| Formula | Case | Theory | Length of the Al–N bond to the leaving group [angstrom] |
|---|---|---|---|
| intermediate of H2O2-mediated oxidation of the Al–N bond of Al(OH)2(H2O)–NH2, a cluster model of AlN, in water | 3 further explicit waters, etchant at 1 mol/L, multistep oxidation; at this point: with the bond whole and a new group other than water on the metal | B3LYP-D4/C-PCM | 2.032 |